Computed values

When Ca1 Ir1 Ni1 Si2 (I-4m2) is calculated with RPA@r2SCAN, the E_f is -0.69 eV atom⁻¹.
When Au4 Ca1 Sb2 (R-3m) is calculated with r2SCAN, the E_f is -0.32 eV atom⁻¹.